Within r2SCAN+rVV10, an F atom (bonded to W, and to Ge of the surface) of intact adsorbed WF6 on bare Ge(100) slab with p(2×2) dimer buckling (adsorption density 0.78 nm⁻²) (remark: partly dissociated, with a bond stretched by over 18%) is found to have a bond length F-W of 2.24 Å, a bond length F-Ge (to the surface) of 1.90 Å and a height above the adsorbate-free surface's top heavy atom of 1.2 Å.